r2SCAN+U gives a double perovskite NiMnIn2O6(111) slab (3 O termination above O) a position of filled surface states above the valence band edge of 0.30 eV, an energy separation of unfilled surface states below the conduction-band bottom of 0.58 eV and a direction-averaged surface stress (tensile positive) of 1.6 N/m.
r2SCAN+rVV10 predicts that a MgZnSe2(101) slab (space group I-42d, no. 122) (half a layer of Se termination above Zn) has a position of filled surface states above the valence band edge of 1.35 eV and a direction-averaged surface stress (tensile positive) of 0.1 N/m.